Calculated properties

We ran HSE06 on Rb2Cr2GeSe6 (space group C2/m, No. 12) and found that its calculated direct band gap is 1.55 eV.

When RaCa6O(PO4)4 (space group R-3m, No. 166) is calculated with HSE06, the calculated direct band gap is 6.05 eV, the calculated band gap with SOC is 6.04 eV and the calculated lowest direct bandgap including spin-orbit interaction is 6.04 eV.

When Li2IrCuH6 (space group P-3m1, No. 164) is calculated with HSE06, the calculated direct band gap is 2.91 eV, the calculated band gap with SOC is 2.19 eV and the calculated lowest direct bandgap including spin-orbit interaction is 2.94 eV.

When K2NaPaBr8 (space group P2/m, No. 10) is calculated with r2SCAN+rVV10, the calculated direct band gap is 1.06 eV and the calculated band gap with SOC is 0.87 eV.

We ran HSE06 on Eu2SiSe4 (space group P21/m) and found that its calculated direct band gap is 1.92 eV.

We ran HSE06 on HgCdPCl2 (space group C2/m) and found that its calculated direct band gap is 3.45 eV, its calculated band gap with SOC is 2.95 eV and its calculated lowest direct bandgap including spin-orbit interaction is 3.44 eV.

When RbZn2MnCl8 (space group P-1, No. 2) is calculated with HSE06, the calculated direct band gap is 1.28 eV.

We ran HSE06 on NaCuI2Br6 (space group P-1, No. 2) and found that its calculated direct band gap is 0.57 eV, its calculated band gap with SOC is 0.36 eV and its calculated lowest direct bandgap including spin-orbit interaction is 0.52 eV.

We ran HSE06 on SrCaGe4 (space group F-43m) and found that its calculated direct band gap is 0.27 eV, its calculated band gap with SOC is 0.26 eV and its calculated lowest direct bandgap including spin-orbit interaction is 0.26 eV.

When Cs2LiRuBr6 (space group P-3m1, No. 164) is calculated with r2SCAN+rVV10, the calculated direct band gap is 0.58 eV.

When CsLiF2 (space group C2/c, No. 15) is calculated with HSE06, the calculated direct band gap is 8.59 eV and the calculated band gap with SOC is 8.55 eV.

When Ge2TeI2 (space group R-3m) is calculated with HSE06, the calculated direct band gap is 1.64 eV, the calculated band gap with SOC is 1.38 eV and the calculated lowest direct bandgap including spin-orbit interaction is 1.38 eV.

When CuAu-I GaAlAs2 is calculated with HSE06, the calculated direct band gap is 1.91 eV, the calculated band gap with SOC is 1.73 eV and the calculated lowest direct bandgap including spin-orbit interaction is 1.80 eV.

When Cs2SbF5 (space group Cmcm) is calculated with HSE06, the calculated direct band gap is 6.23 eV, the calculated band gap with SOC is 6.14 eV and the calculated lowest direct bandgap including spin-orbit interaction is 6.21 eV.

We ran HSE06 on SrPbTe2 (space group R-3m, No. 166) and found that its calculated direct band gap is 2.14 eV, its calculated band gap with SOC is 1.32 eV and its calculated lowest direct bandgap including spin-orbit interaction is 1.32 eV.

When HgIn2NpCl6 (space group R3) is calculated with HSE06, the calculated direct band gap is 2.12 eV.

When Cs2ReI5Br (space group I4mm, No. 107) is calculated with HSE06, the calculated direct band gap is 2.13 eV.

When NaYb(CO3)F2 (space group Pnma, No. 62) is calculated with HSE06, the calculated direct band gap is 4.22 eV.

When Cs2Hg3Br8 (space group C2/m, No. 12) is calculated with HSE06, the calculated direct band gap is 3.74 eV, the calculated band gap with SOC is 3.54 eV and the calculated lowest direct bandgap including spin-orbit interaction is 3.60 eV.

When Ba2FeO4 (space group Pnma) is calculated with HSE06, the calculated direct band gap is 2.46 eV.

When Rb2Se3 (space group Cmc21, No. 36) is calculated with HSE06, the calculated direct band gap is 1.66 eV and the calculated band gap with SOC is 1.55 eV.

We ran HSE06 on Bi2GaSe4Cl (space group C2/m, No. 12) and found that its calculated direct band gap is 1.60 eV, its calculated band gap with SOC is 1.30 eV and its calculated lowest direct bandgap including spin-orbit interaction is 1.40 eV.

We ran HSE06 on CuScSnSe3 (space group Pnma, No. 62) and found that its calculated direct band gap is 2.11 eV, its calculated band gap with SOC is 1.96 eV and its calculated lowest direct bandgap including spin-orbit interaction is 2.02 eV.

We ran HSE06 on MgCo2Mn4O12 (space group C2, No. 5) and found that its calculated direct band gap is 3.43 eV.

We ran HSE06 on Mg2MnWO6 (space group P21/c) and found that its calculated direct band gap is 2.93 eV and its calculated band gap with SOC is 2.68 eV.

When NaInPaBr6 (space group P-31c, No. 163) is calculated with HSE06, the calculated direct band gap is 3.25 eV.

When MgV4O10 (space group P-1) is calculated with HSE06, the calculated direct band gap is 3.25 eV.

We ran HSE06 on LiCuGa2Te4 (space group I-4, No. 82) and found that its calculated direct band gap is 1.84 eV, its calculated band gap with SOC is 1.56 eV and its calculated lowest direct bandgap including spin-orbit interaction is 1.59 eV.

We ran HSE06 on C12H8AgN2O4 (space group P21/c, No. 14) and found that its calculated direct band gap is 2.30 eV.

When Tl2ThAs2O6 (space group C2/m, No. 12) is calculated with HSE06, the calculated direct band gap is 3.62 eV, the calculated band gap with SOC is 3.27 eV and the calculated lowest direct bandgap including spin-orbit interaction is 3.45 eV.

We ran HSE06 on K2TcO4 (space group C2/m, No. 12) and found that its calculated direct band gap is 1.98 eV.

When NaEu(CO3)2 (space group Pmc21, No. 26) is calculated with HSE06, the calculated direct band gap is 2.27 eV.